At the PBEsol+DMFT level, VRbSe2 (I-4m2, tetragonal) shows a largest lasting moment of a d shell in the paramagnet of 1.951 μB and a largest instantaneous moment of a d shell of 2.426 μB. At the PBEsol+DMFT level, ordered Hf1.5Ti0.5Ge (Fmm2, orthorhombic) shows a largest lasting moment of a d shell in the paramagnet of 0.064 μB, a largest instantaneous moment of a d shell of 1.617 μB and a mass enhancement of the quasiparticles of 1.062. According to PBEsol+DMFT, hcp Ru (P63/mmc) has a largest lasting moment of a d shell in the paramagnet of 0.053 μB, a largest instantaneous moment of a d shell of 1.585 μB and a mass enhancement of the quasiparticles of 1.184. At the PBEsol+DMFT level, AgNb2C (R-3m, rhombohedral) shows a largest lasting moment of a d shell in the paramagnet of 0.092 μB, a largest instantaneous moment of a d shell of 1.700 μB and a mass enhancement of the quasiparticles of 1.088. According to PBEsol+DMFT, MoHfB4 (Immm, orthorhombic) has a largest lasting moment of a d shell in the paramagnet of 0.069 μB, a largest instantaneous moment of a d shell of 1.722 μB and a mass enhancement of the quasiparticles of 1.069. According to PBEsol+DMFT, RhFeBaP2 (I-4m2, tetragonal) has a largest lasting moment of a d shell in the paramagnet of 0.198 μB, a largest instantaneous moment of a d shell of 1.753 μB and a mass enhancement of the quasiparticles of 1.213. At the PBEsol+DMFT level, h-Al2Ti ((100) in-plane biaxial strain of -2%) shows a largest lasting moment of a d shell in the paramagnet of 0.132 μB, a largest instantaneous moment of a d shell of 1.649 μB and a mass enhancement of the quasiparticles of 1.151. According to PBEsol+DMFT, TiV4W (F-43m) (-1% biaxial strain in the (001) plane) has a largest lasting moment of a d shell in the paramagnet of 0.189 μB, a largest instantaneous moment of a d shell of 1.864 μB and a mass enhancement of the quasiparticles of 1.178. According to PBEsol+DMFT, PdHf2Sb3 (P-4m2, tetragonal) has a largest lasting moment of a d shell in the paramagnet of 0.022 μB, a largest instantaneous moment of a d shell of 0.759 μB and a mass enhancement of the quasiparticles of 1.007. According to PBEsol+DMFT, AlTiO3 (R-3, rhombohedral) has a largest lasting moment of a d shell in the paramagnet of 0.623 μB, a largest instantaneous moment of a d shell of 1.361 μB and a mass enhancement of the quasiparticles of 2.178. At the PBEsol+DMFT level, VAu3Te4 (P-43m, cubic) shows a largest lasting moment of a d shell in the paramagnet of 0.092 μB and a largest instantaneous moment of a d shell of 1.918 μB. According to PBEsol+DMFT, Ni2KSe2 (I4/mmm, tetragonal) (under 12 GPa pressure) has a largest lasting moment of a d shell in the paramagnet of 0.164 μB, a largest instantaneous moment of a d shell of 1.026 μB and a mass enhancement of the quasiparticles of 1.538. At the PBEsol+DMFT level, orthorhombic chromium monoboride (under +3.6% shear between [100] and [010]) shows a largest lasting moment of a d shell in the paramagnet of 0.233 μB, a largest instantaneous moment of a d shell of 1.871 μB and a mass enhancement of the quasiparticles of 1.264. According to PBEsol+DMFT, AlCr (Cmcm, orthorhombic) has a largest lasting moment of a d shell in the paramagnet of 1.047 μB, a largest instantaneous moment of a d shell of 2.312 μB and a mass enhancement of the quasiparticles of 2.187. At the PBEsol+DMFT level, CuTa5 (Cmmm, orthorhombic) shows a largest lasting moment of a d shell in the paramagnet of 0.004 μB, a largest instantaneous moment of a d shell of 0.493 μB and a mass enhancement of the quasiparticles of 1.001. At the PBEsol+DMFT level, manganese(II) metasilicate (MnSiO3) (R-3, rhombohedral) ((0001) in-plane biaxial strain of +0.8%) shows a largest lasting moment of a d shell in the paramagnet of 4.849 μB and a largest instantaneous moment of a d shell of 4.864 μB. According to PBEsol+DMFT, anti-CdI2-type dititanium monoxide (P-3m1, trigonal) (under +1.5% shear between [11-20] and [1-100]) has a largest lasting moment of a d shell in the paramagnet of 0.071 μB, a largest instantaneous moment of a d shell of 1.575 μB and a mass enhancement of the quasiparticles of 1.221. At the PBEsol+DMFT level, RhCo4 (I4/m, tetragonal) (+2% biaxial (001) strain at constant perpendicular cell length) shows a largest lasting moment of a d shell in the paramagnet of 1.021 μB, a largest instantaneous moment of a d shell of 1.721 μB and a mass enhancement of the quasiparticles of 2.727. According to PBEsol+DMFT, Pd4W (R-3m, rhombohedral) has a largest lasting moment of a d shell in the paramagnet of 0.054 μB, a largest instantaneous moment of a d shell of 0.794 μB and a mass enhancement of the quasiparticles of 1.079. At the PBEsol+DMFT level, Al3Ti4 (P6/mmm, hexagonal) (under +1.5% shear between [1-100] and [0001]) shows a largest lasting moment of a d shell in the paramagnet of 0.131 μB, a largest instantaneous moment of a d shell of 1.655 μB and a mass enhancement of the quasiparticles of 1.192. According to PBEsol+DMFT, Sn2Mn2Ba (I4/mmm, tetragonal) (under +0.75% shear between [100] and [001]) has a largest lasting moment of a d shell in the paramagnet of 3.763 μB and a largest instantaneous moment of a d shell of 3.852 μB. At the PBEsol+DMFT level, NbSi2C3 (P3m1) shows a largest lasting moment of a d shell in the paramagnet of 0.154 μB, a largest instantaneous moment of a d shell of 1.631 μB and a mass enhancement of the quasiparticles of 1.069. At the PBEsol+DMFT level, RhTiP (P-62m, hexagonal) shows a largest lasting moment of a d shell in the paramagnet of 0.106 μB, a largest instantaneous moment of a d shell of 1.603 μB and a mass enhancement of the quasiparticles of 1.147. According to PBEsol+DMFT, AlNi2Mg (P4/mmm, tetragonal) has a largest lasting moment of a d shell in the paramagnet of 0.066 μB, a largest instantaneous moment of a d shell of 0.906 μB and a mass enhancement of the quasiparticles of 1.224. According to PBEsol+DMFT, Ta2Ti2C3 (R3m) has a largest lasting moment of a d shell in the paramagnet of 0.076 μB, a largest instantaneous moment of a d shell of 1.522 μB and a mass enhancement of the quasiparticles of 1.041. At the PBEsol+DMFT level, Co6GaTi2Sc3 (Immm, orthorhombic) shows a largest lasting moment of a d shell in the paramagnet of 0.305 μB, a largest instantaneous moment of a d shell of 1.606 μB and a mass enhancement of the quasiparticles of 1.575. According to PBEsol+DMFT, NbMoSi2 (Imm2) has a largest lasting moment of a d shell in the paramagnet of 0.110 μB, a largest instantaneous moment of a d shell of 1.742 μB and a mass enhancement of the quasiparticles of 1.111. At the PBEsol+DMFT level, HfMo2Se2Te4 (P-6m2) shows a largest lasting moment of a d shell in the paramagnet of 0.086 μB, a largest instantaneous moment of a d shell of 1.792 μB and a mass enhancement of the quasiparticles of 1.047. According to PBEsol+DMFT, CaMgNi4 (F-43m) has a largest lasting moment of a d shell in the paramagnet of 0.146 μB, a largest instantaneous moment of a d shell of 0.965 μB and a mass enhancement of the quasiparticles of 1.658. At the PBEsol+DMFT level, wolframite nickel(II) tungstate (remark: not the ground state) shows a largest lasting moment of a d shell in the paramagnet of 1.852 μB and a largest instantaneous moment of a d shell of 1.896 μB. According to PBEsol+DMFT, ordered Hf0.5Ti0.5SiC2 (P3m1, trigonal) has a largest lasting moment of a d shell in the paramagnet of 0.013 μB and a largest instantaneous moment of a d shell of 1.459 μB. According to PBEsol+DMFT, VS2 (P63mc) has a largest lasting moment of a d shell in the paramagnet of 0.460 μB, a largest instantaneous moment of a d shell of 1.835 μB and a mass enhancement of the quasiparticles of 1.496.